{"formula": "(010)-oriented IrSeSi surface", "sg": "P2_1/c, No. 14", "case": "Si-terminated, with Se beneath, from the bulk band edges", "xc": "HSE06 hybrid DFT", "IP [eV]": 6.05}
{"formula": "SrPdSi3", "sg": "I4mm", "case": "neutral Si vacancy, site 4b at 0 0.5 0.24, Si-rich", "xc": "r2SCAN meta-GGA", "formation energy E_f [eV]": 0.92}
{"formula": "monoclinic HfO2", "sg": "P2_1/c, No. 14", "case": "Zr_Hf-Zr_Hf associate", "xc": "HSE06 hybrid DFT", "pairing energy for (Zr_Hf–Zr_Hf)^{×} from Zr_Hf^{×} + Zr_Hf^{×} (> 0 is attractive) [eV]": 0.00, "pairing energy for (Zr_Hf–Zr_Hf)′ from Zr_Hf′ + Zr_Hf^{×} (> 0 is attractive) [eV]": 0.10}
{"formula": "O2RbY", "sg": "R-3m, No. 166", "case": "point defect Ba_Rb, growth conditions giving the lowest defect formation energy", "xc": "r2SCAN with HSE06 band edges", "remark": "further charges may be stable", "formation energy in the +1 charge state with the Fermi level at the valence band maximum [eV]": -2.78}
{"formula": "(211)-oriented Fe3MgO12Sr4 surface", "sg": "Im-3m, No. 229", "case": "terminated by half a layer of O, with O beneath", "xc": "r2SCAN meta-GGA", "work function Φ [eV]": 5.46}
{"formula": "MnS4Zr", "sg": "P2/m, No. 10", "xc": "HSE06 hybrid DFT", "calculated Eg (1L) [eV]": 0.84}
{"formula": "BaZn2Sb2", "sg": "Pnma", "case": "(001) surface, ending in Ba over Sb", "xc": "r2SCAN+rVV10", "γ_surf [J m-2]": 0.71}
{"formula": "ordered Hg0.25Zn0.75Te", "sg": "Pmn2_1, No. 31", "case": "point defect Vac_Te, Wyckoff site 2a, (x, y, z) = (0, 0.16, 0.39), atomic chemical potentials minimizing the defect formation energy", "xc": "r2SCAN+rVV10 with HSE06 band edges", "remark": "further charges may be stable", "formation energy in the +2 charge state with the Fermi level at the valence band maximum [eV]": 1.40, "formation energy in the +1 charge state with the Fermi level at the valence band maximum [eV]": 2.21, "formation energy in the 0 charge state with the Fermi level at the valence band maximum [eV]": 1.76, "formation energy in the -1 charge state with the Fermi level at the valence band maximum [eV]": 3.20, "formation energy in the -2 charge state with the Fermi level at the valence band maximum [eV]": 4.50}
{"formula": "hcp Ti", "sg": "P6_3/mmc, No. 194", "case": "vacancy-mediated vanadium diffusion on the Ti sublattice", "xc": "r2SCAN meta-GGA", "remark": "The search reached its limit of time before it had tried every likely hop, so a lower path is likelier than usual", "E_mig for 3D diffusion [eV]": 0.50, "highest TS energy among impurity hops [eV]": 0.50, "activation energy of diffusion [eV]": 2.75, "formation energy of a vacancy [eV]": 2.34, "impurity-vacancy binding energy (positive for attraction) [eV]": 0.09, "measured": "Ti (β, Im-3m): activation energy of diffusion = 135 kJ/mol (for V)"}
{"formula": "wurtsalt N2ZnZr", "sg": "P3m1, No. 156", "case": "point defect Nb_Zr", "xc": "r2SCAN with HSE06 band edges", "remark": "further charges may be stable", "emission FWHM at room temperature for hole capture in charge state 0 [eV]": 0.48}
{"formula": "B2 AlCo", "sg": "Pm-3m, No. 221", "case": "neutral point defect Vac_Co, cobalt-rich environment", "xc": "r2SCAN meta-GGA", "unrelaxed E_form [eV]": 1.54, "change in total magnetic moment [μ_B]": 0.6}
{"formula": "(010)-oriented LiO9P3Sr surface", "sg": "P-1, No. 2", "case": "O-terminated, with O, O and P beneath, from the bulk band edges", "xc": "r2SCAN meta-GGA", "IP [eV]": 8.66}
{"formula": "CdSO4·H2O", "sg": "P21/c", "case": "F on O's site, site 4e at 0.28 0.1 0.23", "xc": "r2SCAN with HSE06 band edges", "(+/-) level relative to the valence band maximum [eV]": 3.89, "(+/-) level's depth below the conduction band minimum [eV]": 1.74}
{"formula": "YZnSn", "sg": "P63/mmc", "case": "neutral Y vacancy, site 2b at 0 0 0.25, Y-rich", "xc": "r2SCAN meta-GGA", "unrelaxed E_form [eV]": 3.32}
{"formula": "(310)-oriented BaCu8P4 surface", "sg": "I4/m, No. 87", "case": "Cu-terminated, with Cu and Cu beneath", "xc": "r2SCAN meta-GGA", "out-of-plane displacement of outer copper atoms (positive away from the slab centre) [angstrom]": -0.38}
{"formula": "Mg2HgZnS4", "sg": "I-42m", "case": "Li on Mg's site, in the growth that favours it most", "xc": "r2SCAN with HSE06 band edges", "remark": "further charges may be stable", "E_form (EF at midgap) [eV]": 0.34}
{"formula": "Ag2CdGeS4", "sg": "I-42m", "case": "(001) surface, ending in half a plane of Ag over 2 S, from the bulk band edges", "xc": "HSE06 hybrid DFT", "IP [eV]": 5.71}
{"formula": "(010)-oriented Mo2N7Sr5 surface", "sg": "P-1, No. 2", "case": "Sr-terminated, with N and N beneath", "xc": "r2SCAN meta-GGA", "out-of-plane displacement of outer strontium atoms (positive away from the slab centre) [angstrom]": -0.19}
{"formula": "argyrodite-type Ag7S6Ta", "sg": "Pc, No. 7", "case": "point defect F_S, 2a position with (x, y, z) = (0.94, 0.25, 0.36)", "xc": "HSE06 hybrid DFT", "remark": "further charges may be stable", "(+/-) level relative to the valence band maximum [eV]": 1.63, "(+/-) level's depth below the conduction band minimum [eV]": 0.06}
{"formula": "(100)-oriented Ba2CrO5 surface", "sg": "C2/m, No. 12", "case": "O-terminated, with Cr beneath", "xc": "r2SCAN meta-GGA", "out-of-plane displacement of outer oxygen atoms (positive away from the slab centre) [angstrom]": -0.15}
{"formula": "B3CNb3", "sg": "Cmcm, No. 63", "xc": "r2SCAN meta-GGA", "calculated band gap [eV]": 0.00}
{"formula": "wurtzite GaN", "case": "Cd_Ga-Cd_Ga associate", "xc": "HSE06 hybrid DFT", "(+/0) level relative to the valence band maximum [eV]": 0.05, "donor ionization energy (+/0) [eV]": 3.15, "acceptor ionization energy (0/-) [eV]": 0.38, "(0/-) level's depth below the conduction band minimum [eV]": 2.82, "(-/2-) level relative to the valence band maximum [eV]": 1.33, "(-/2-) level's depth below the conduction band minimum [eV]": 1.87}
{"formula": "alpha-SrSiO3", "sg": "C2/c", "case": "Cl on O's site, site 8f at 0.22 0.41 0.38", "xc": "DD-RSH-CAM", "(+/-) level relative to the valence band maximum [eV]": 6.46, "(+/-) level's depth below the conduction band minimum [eV]": 2.48}
{"formula": "(100)-oriented SeZr2 surface", "sg": "Pnnm, No. 58", "case": "Se-terminated, with Zr beneath", "xc": "r2SCAN meta-GGA", "out-of-plane displacement of outer selenium atoms (positive away from the slab centre) [angstrom]": -0.08}
{"formula": "AgCuGa2O4", "sg": "P-6m2, No. 187", "case": "point defect Mg_Cu, growth conditions giving the lowest defect formation energy", "xc": "r2SCAN with HSE06 band edges", "E_form (EF at midgap) [eV]": 2.34}
{"formula": "Mg6CrVO8", "sg": "P4/mmm", "xc": "r2SCAN meta-GGA", "formation energy from the elements [eV per atom]": -2.69}
{"formula": "DyMoO4Cl", "sg": "C2/m", "case": "N on O's site, site 8j at 0.2 0.31 0.15", "xc": "r2SCAN with HSE06 band edges", "number of unpaired electrons in the +1 charge state": 0.00, "number of unpaired electrons in the 0 charge state": 1, "number of unpaired electrons in the -1 charge state": 0.00}
{"formula": "(001)-oriented Ga12La2Ni surface", "sg": "P4/nbm, No. 125", "case": "terminated by 2 Ga, with Ga beneath", "xc": "r2SCAN meta-GGA", "work function Φ [eV]": 4.57}
{"formula": "4H-SZn", "case": "point defect Zn_i", "xc": "HSE06 hybrid DFT", "remark": "further charges may be stable", "zero-phonon energy for hole capture at a centre of charge +1 [eV]": 2.32, "dFC (hole capture, initial charge state +1) [eV]": 0.82, "peak emission energy Eem for hole capture at charge +1 (if radiative) [eV]": 1.50, "emission FWHM at room temperature for hole capture in charge state +1 [eV]": 0.50}
{"formula": "Cl6Cs2Ge", "sg": "Fm-3m, No. 225", "case": "point defect Ga_Ge", "xc": "r2SCAN+rVV10 with HSE06 band edges", "(+/0) level relative to the valence band maximum [eV]": 1.03, "donor ionization energy (+/0) [eV]": 2.44, "acceptor ionization energy (0/-) [eV]": 1.23, "(0/-) level's depth below the conduction band minimum [eV]": 2.23}
{"formula": "AlO6Y3", "sg": "Cmc2_1, No. 36", "case": "self-localized hole", "xc": "r2SCAN meta-GGA", "self-trapping energy [eV]": 0.62, "trap level above the valence band edge [eV]": 1.96, "lattice distortion energy [eV]": 1.34, "hopping barrier [eV]": 0.03}
{"formula": "As2O7Ti", "sg": "C2/c, No. 15", "case": "point defect Ho_Ti", "xc": "r2SCAN with HSE06 band edges", "remark": "further charges may be stable", "N_unpaired (excluding 4f, q = 0)": 1, "N_unpaired (excluding 4f, q = -1)": 0.00}